* Y$_4$HfPd$_{15}$ (P4/mmm): r2SCAN ε″ (interband, 3 eV) 22, ε″ (interband, 5 eV) 10
* Ba$_2$CuUO$_6$ (I4/mmm): r²SCAN+U size of the spin moment per copper atom with spin-orbit interaction included 0.69 Bohr magnetons
* HfTiAl6 (P4/mmm): r2SCAN unscreened plasma frequency 6.25 eV, root-mean-square Fermi velocity 7.26 ×10⁵ m/s, ρ$_{0λ}$ product 9.73 ×10⁻¹⁶ Ω m², ω$_p$,min 6.23 eV, maximum plasma energy ħω_p 6.29 eV, ρλ along the most favorable axis 9.73 ×10⁻¹⁶ Ω m²
* MgRuSi (I4mm): HSE06 calculated energy band gap 0.00 eV